Simulation summary

the reaction Si₃H₈* → SiH₃SiHSiH₃* + H* on Si-terminated tetragonal WSi₂(112) precovered with 4.0 N(CH₃)₂ per nm² (surface cell area 1.24 nm²) was studied in rev-vdW-DF2 (remark: this method missed its lab check on clean surfaces' barriers; it binds differently on the clean surface), where its ETS(covered) − ETS(clean), both relative to the gas phase equals 0.93 eV. the reaction MoOCl4* + Al* → MoOCl3* + AlCl* on Mo(110) precovered with 14.3 Al per nm² (1.12 nm² cell) was studied in rev-vdW-DF2 (remark: this method missed its lab check on clean surfaces' barriers; only an estimate, as no saddle converged; the clean surface's value is doubtful), where its ETS(covered) − ETS(clean), both relative to the gas phase equals 3.06 eV. the elementary step SiH₃Cl(ads) → SiH₂Cl(ads) + H(ads) on NiSi(111) terminated by both Ni and Si, at a 1-dimethylamino-2-propoxide precoverage of 1.9 nm⁻² (1.54 nm² cell, dmap: 1-dimethylamino-2-propoxide) was studied in rev-vdW-DF2 (remark: this method missed its lab check on clean surfaces' barriers; the layer has a lower arrangement that the search missed; it binds differently on the clean surface; the clean surface's cell may differ in width; the clean surface's value is doubtful), where its ETS(covered) − ETS(clean), both relative to the gas phase equals -0.33 eV. Within RPBE//rev-vdW-DF2, Rh(CH₂CHCH₂)(CO)₂* → Rh(CH₂CHCH)(CO)₂* + H* on Rh(211) precovered with 7.5 NH/nm² (surface cell area 1.07 nm²) (remark: the layer rearranges into a higher form than its reference, and a lower one may exist; it binds differently on the clean surface) is found to have an ETS(covered) − ETS(clean), both relative to the gas phase of 3.05 eV. Within RPBE//rev-vdW-DF2, SiH₂I₂* → SiH₂I* + I* on Si-terminated TaSi₂(10-12) with 11.8 Si/nm² preadsorbed (surface cell area 1.53 nm²) (remark: it binds differently on the clean surface) is found to have an ETS(covered) − ETS(clean), both relative to the gas phase of 0.91 eV. Within rev-vdW-DF2, the reaction RuCp2* → Ru(cyclo[CCHCHCHCH])(Cp)* + H* on Ru(10-15) precovered with 8.9 CO per nm² (surface cell area 1.69 nm²) (remark: this method missed its lab check on clean surfaces' barriers; it binds differently on the clean surface) is found to have an ETS(covered) − ETS(clean), both relative to the gas phase of 2.60 eV. the reaction SiHCl₃* → SiCl₃* + H* on Ru/Si-terminated CsCl-type RuSi(110) with 6.2 CO per nm² preadsorbed (surface cell area 0.97 nm²) was studied in RPBE//rev-vdW-DF2 (remark: the clean surface's value is doubtful; DFT didn't follow the whole path), where its ETS(covered) − ETS(clean), both relative to the gas phase equals 0.92 eV. the elementary step Co(CH₂CHCH₂)(CO)₃* → Co(CH₂CHCH)(CO)₃* + H* on CoSi(100) (Co/Si termination, CO precoverage 3.8 nm⁻²) (surface cell area 1.56 nm²) was studied in optB88-vdW//rev-vdW-DF2 (remark: the same calculation in rev-vdW-DF2 missed its lab check on clean surfaces' barriers; the clean surface was searched harder than the layer; the clean surface's value is doubtful; the clean surface's cell may differ in width; it binds differently on the clean surface), where its ETS(covered) − ETS(clean), both relative to the gas phase equals 0.44 eV.